Q: What does HSE03 give for zinc silicon nitride [R3m]?
A: The computed widest DOS gap near the Fermi level E_F is 1.594 eV and the computed electronic gap between occupied and empty levels is 1.594 eV.

Q: What does LAK give for SnSiO4 [Cmmm]?
A: The computed widest DOS gap near the Fermi level E_F is 3.542 eV and the computed electronic gap between occupied and empty levels is 3.542 eV.

Task: estimate the HSEsol result for the P_O defect (1-fold site) in CSiO4 [I41md] (site fraction 1/16).
Answer: computed widest DOS gap near the Fermi level E_F 2.126 eV, computed electronic gap between occupied and empty levels 0.391 eV, net magnetic moment of the simulation cell (spin only) 1 μB and maximum spin magnetic moment on a single atom 0.268 μB

Q: What does r²SCAN+D3(BJ)-ATM give for the Ti_Y defect (site 3 of 4) in YInN2 [Imm2] (site fraction 1/8)?
A: The computed widest DOS gap near the Fermi level E_F is 0.326 eV and the computed electronic gap between occupied and empty levels is 0.000 eV.

Task: estimate the PBEsol+U result for calcite-type iron(III) borate.
Answer: computed widest DOS gap near the Fermi level E_F 2.228 eV and computed electronic gap between occupied and empty levels 2.228 eV

Q: What does PBE+D3 give for a neutral Li interstitial in Al2B4PN5 [C222] (24-atom cell)?
A: The computed widest DOS gap near the Fermi level E_F is 1.703 eV and the computed electronic gap between occupied and empty levels is 0.000 eV.

Q: What does r²SCAN+rVV10 give for the Y_Zr defect in hafnium zirconate [I-4m2] (11.1% Y doping) (remark: doubtful: the cells may be in different spin or electronic states, so their differences needn't come from the stated change)?
A: The computed widest DOS gap near the Fermi level E_F is 4.688 eV.

Task: estimate the r2SCAN result for MgO [Fm-3m].
Answer: computed widest DOS gap near the Fermi level E_F 5.621 eV and computed electronic gap between occupied and empty levels 5.621 eV
In experiments on MgO (Fm-3m), the band gap is 7.7 eV (rock salt).

Q: What does r2SCAN give for the Ga_Si defect (next to 4 Si) in SiGe [P-6m2] (site fraction 1/36)?
A: The computed widest DOS gap near the Fermi level E_F is 0.381 eV and the computed electronic gap between occupied and empty levels is 0.000 eV.
Experimentally, Si0.5Ge0.5 (alloy, amorphous) has an optical gap of 1.45 eV (film, hydrogenated a-Si,Ge:H, about 50 at.% Ge, glow discharge, Tauc plot).

Q: What does HSE06@PBE give for the neutral Ge_Si defect (site 1 of 2) in GeSi3O8 [Cmmm] (24-atom simulation cell)?
A: The computed widest DOS gap near the Fermi level E_F is 5.954 eV and the computed electronic gap between occupied and empty levels is 5.954 eV.

Task: estimate the r²SCAN+D3(BJ) result for the neutral S_Se defect in selenium disulphide [C2] (24-atom simulation cell) (remark: doubtful).
Answer: computed widest DOS gap near the Fermi level E_F 1.515 eV

Task: estimate the vdW-DF2 result for the Mg_Cu defect in delafossite copper indium oxide (site fraction 1/7).
Answer: computed widest DOS gap near the Fermi level E_F 0.275 eV and computed electronic gap between occupied and empty levels 0.000 eV